- amorphous Al2O3 with 7.2 OH per nm², reaction [C4H7O2]* + MoCl5 → Cl* + [C4H7O2]MoCl4* at a full inhibitor layer of butanoic acid (bound by nPrCOOH + OH* → C4H7O2* + H2O; 4.5 per nm²), less one molecule per cell,, 1.11 nm² cell: r2SCAN+rVV10 (remark: an unconfirmed saddle; one patch of a glass that a learned potential made; the reference layer relaxed to a lower form; the slab has a lower form) net Bader charge of the reacting Al atom at the TS 2.59 e, net Bader charge of the reacting O atom at the TS -1.30 e, net Bader charge of the reacting Mo atom at the TS 2.07 e, net Bader charge of the reacting Cl atom at the TS -0.77 e